Simulation summary

compound & symmetry & system & theory & remark & work function φ [eV] \\
\hline
Sn3Ir2(1 0 0) surface & No. 15 & slab thickness = 9.9 Å & DFT-PBEsol & - & 4.3 \\
NbPtS2Se2 & Pm & sheet, 5 layers & rVV10 & doubtful & 5.3 \\
Ga4Ir5Nb(1 1 0) surface & No. 123 & slab thickness = 6.2 Å & hybrid DFT (HSE06) & - & 4.9 \\
Rh2Mo(0 0 1) surface & No. 62 & slab thickness = 12.3 Å & hybrid DFT (HSE06) & - & 4.3 \\